Computed values

| compound | symmetry | system | method | result |
|---|---|---|---|---|
| Ag1 F2 Na1 | R-3m, rhombohedral | Mg replacing Na (MgNa), 1 in 7 | HSE06 | calculated largest gap near E_F 3.057 eV; calculated energy of the lowest unoccupied state relative to the highest occupied state 0.000 eV |
| Cl6 Li1 Na2 Tl1 | R3, rhombohedral | - | SCAN+rVV10 | calculated largest gap near E_F 3.909 eV; calculated energy of the lowest unoccupied state relative to the highest occupied state 2.934 eV |
| Ag1 Al3 Cu1 | P-3m1, trigonal | - | SevenNet-l3i5 (machine-learned potential) | cell volume per atom 17 Å³/atom |
| half-Heusler ThRhSb | - | Te replacing Sb (TeSb), 1 in 8 | HSE06 | calculated largest gap near E_F 1.077 eV; calculated energy of the lowest unoccupied state relative to the highest occupied state 0.000 eV |
| ordered ZnSe0.125Te0.875 | P3m1, trigonal | - | r2SCAN | calculated largest gap near E_F 1.209 eV; calculated energy of the lowest unoccupied state relative to the highest occupied state 1.209 eV |
| Pd2 Pt5 Zn1 | I4/mmm, tetragonal | Al replacing Pt (AlPt) (next to 8 Pt and 4 Zn), 1 in 25 | PBEsol | DOS within ~0.4 eV of E_F 0.914 states/eV per atom |
| Al1 Ga5 Mn6 | Cmmm, orthorhombic | - | PBEsol | bulk modulus K 151 GPa |
| Ge1 Ni2 Pd1 Pt1 Si3 | Pm, monoclinic | - | PBEsol | cell volume per atom 14 Å³/atom |
| Ca3 N6 W2 | - | (101) film, about 8 Å thick (on the ordered crystal's own axes), with P for the outermost N | HISS | calculated E_g 1.6 eV |
| Cr1 Na2 O4 Sc1 | P2/m, monoclinic | Co replacing Cr (CoCr), 1 in 4 | r2SCAN+rVV10 | calculated largest gap near E_F 1.096 eV; calculated energy of the lowest unoccupied state relative to the highest occupied state 0.070 eV |
| MgCu4Bi | F-43m | Sn substituting for Bi, 12.5% Sn | BEEF-vdW | DOS within ~0.4 eV of E_F 0.313 states/eV per atom |
| nickel dioxide (NiO2) | R-3m, rhombohedral | sheet, 1 layer | rVV10 | cleavage energy 0.4 J/m2 |